{"compound": "9R-BaRuO3", "space_group": "R-3m", "method": "DFT-LDA", "remark": "doubtful: the average over energy may be far from the value at the Fermi level itself, and can even change the other way", "mean density of states in a window of roughly ±0.4 eV centred on EF [states/eV per atom]": 0.573}
{"compound": "VCo", "space_group": "P2/m", "method": "r²SCAN+rVV10", "mean density of states in a window of roughly ±0.4 eV centred on EF [states/eV per atom]": 0.819}
{"compound": "Al3In5", "space_group": "Amm2", "method": "r2SCAN meta-GGA", "mean density of states in a window of roughly ±0.4 eV centred on EF [states/eV per atom]": 0.441, "maximum phonon frequency at Γ (simulation cell) [cm-1]": 164.0}
{"compound": "NbTi5C6", "space_group": "P-3m1", "system": "+3% strain along [0001], no Poisson relaxation", "method": "DFT (PBEsol)", "mean density of states in a window of roughly ±0.4 eV centred on EF [states/eV per atom]": 0.231, "strain energy [meV atom⁻¹]": 14.16, "uniaxial stress (+ tensile, − compressive) [GPa]": 14.73}
{"compound": "AgAu2SF2", "space_group": "Immm", "method": "r2SCAN meta-GGA", "mean density of states in a window of roughly ±0.4 eV centred on EF [states/eV per atom]": 0.172, "maximum phonon frequency at Γ (simulation cell) [cm-1]": 330.9}
{"compound": "ZrNiSi2", "space_group": "P4mm", "method": "DFT (PBEsol)", "mean density of states in a window of roughly ±0.4 eV centred on EF [states/eV per atom]": 0.356, "shear modulus (VRH average) [GPa]": 61.35, "E_Hill [GPa]": 157.9, "maximum phonon frequency at Γ (simulation cell) [cm-1]": 358.7, "ν (Hill average)": 0.287, "longitudinal sound velocity vl (polycrystalline) [km s⁻¹]": 5.917}
{"compound": "Ca2AlCoO5", "space_group": "P1", "method": "rev-vdW-DF2", "remark": "not the ground state", "mean density of states in a window of roughly ±0.4 eV centred on EF [states/eV per atom]": 0.368, "DOS spin polarization near EF [%]": -60.73, "max. atomic spin moment ms [Bohr magnetons]": 2.754}
{"compound": "hexagonal Pd2Ge", "space_group": "P-62m", "method": "r²SCAN+rVV10", "mean density of states in a window of roughly ±0.4 eV centred on EF [states/eV per atom]": 0.230}
{"compound": "TaPt5", "space_group": "P2/m", "method": "MS0", "mean density of states in a window of roughly ±0.4 eV centred on EF [states/eV per atom]": 0.714}
{"compound": "ZrReSn2S8", "space_group": "C2/m", "method": "HSE06 hybrid DFT", "mean density of states in a window of roughly ±0.4 eV centred on EF [states/eV per atom]": 0.317}
{"compound": "Ga6N2P3As", "space_group": "P3m1", "system": "(0001) plane strained biaxially by +3%", "method": "DFT (PBEsol)", "mean density of states in a window of roughly ±0.4 eV centred on EF [states/eV per atom]": 0.062, "strain energy [meV atom⁻¹]": 18.22, "mean biaxial stress (tension positive) [GPa]": 5.344}
{"compound": "IrPt4", "space_group": "I4/m", "method": "DFT (PBEsol)", "mean density of states in a window of roughly ±0.4 eV centred on EF [states/eV per atom]": 1.379, "maximum phonon frequency at Γ (simulation cell) [cm-1]": 197.8}
{"compound": "L12 CrPd3", "space_group": "Pm-3m", "system": "-1% uniaxial strain along [001]", "method": "r²SCAN+rVV10", "mean density of states in a window of roughly ±0.4 eV centred on EF [states/eV per atom]": 1.091, "max. atomic spin moment ms [Bohr magnetons]": 3.530, "strain energy [meV atom⁻¹]": 0.449, "uniaxial stress (+ tensile, − compressive) [GPa]": -1.003}
{"compound": "Ti6InBi", "space_group": "P-6m2", "method": "r2SCAN meta-GGA", "mean density of states in a window of roughly ±0.4 eV centred on EF [states/eV per atom]": 1.186, "maximum phonon frequency at Γ (simulation cell) [cm-1]": 263.3}
{"compound": "Zr3As4", "space_group": "I-43d", "method": "DFT-LDA", "mean density of states in a window of roughly ±0.4 eV centred on EF [states/eV per atom]": 0.277}
{"compound": "Hf2V4CN5", "space_group": "P3m1", "method": "DFT (PBEsol)", "mean density of states in a window of roughly ±0.4 eV centred on EF [states/eV per atom]": 0.626, "shear modulus (VRH average) [GPa]": 161.6, "E_Hill [GPa]": 411.4, "elastic modulus C11 [GPa]": 498.4, "elastic modulus C12 [GPa]": 200.8, "elastic modulus C13 [GPa]": 203.3}
{"compound": "Ta10MoW", "space_group": "C2/m", "system": "(001) plane strained biaxially by +0.75%", "method": "TM", "mean density of states in a window of roughly ±0.4 eV centred on EF [states/eV per atom]": 1.144}
{"compound": "Ba2CrNbS6", "space_group": "Fm-3m", "method": "rev-vdW-DF2", "remark": "not the ground state", "mean density of states in a window of roughly ±0.4 eV centred on EF [states/eV per atom]": 0.389, "DOS spin polarization near EF [%]": 30.85, "max. atomic spin moment ms [Bohr magnetons]": 2.613}
{"compound": "BaSrIn2Al2", "space_group": "P4mm", "method": "r2SCAN meta-GGA", "mean density of states in a window of roughly ±0.4 eV centred on EF [states/eV per atom]": 0.275, "maximum phonon frequency at Γ (simulation cell) [cm-1]": 246.4}
{"compound": "Mg3Y6Al2In", "space_group": "Immm", "system": "+3% shear strain between [010] and [001]", "method": "r²SCAN+SOC", "mean density of states in a window of roughly ±0.4 eV centred on EF [states/eV per atom]": 0.577}
{"compound": "TiMo3S4Te4", "space_group": "P3m1", "system": "-1% strain applied along the [11-20] axis", "method": "rVV10", "mean density of states in a window of roughly ±0.4 eV centred on EF [states/eV per atom]": 0.395, "strain energy [meV atom⁻¹]": 0.552, "uniaxial stress (+ tensile, − compressive) [GPa]": -0.908}
{"compound": "Ni2Ta4S7O5", "space_group": "Amm2", "method": "optB88-vdW", "mean density of states in a window of roughly ±0.4 eV centred on EF [states/eV per atom]": 0.322, "max. atomic spin moment ms [Bohr magnetons]": 0.520}
{"compound": "AlAu", "space_group": "P-6m2", "system": "3/3 SL", "method": "HSE06 hybrid DFT", "mean density of states in a window of roughly ±0.4 eV centred on EF [states/eV per atom]": 0.343}
{"compound": "ZrNb2ReS8", "space_group": "P3m1", "method": "vdW-DF-cx", "mean density of states in a window of roughly ±0.4 eV centred on EF [states/eV per atom]": 0.590, "max. atomic spin moment ms [Bohr magnetons]": 0.000}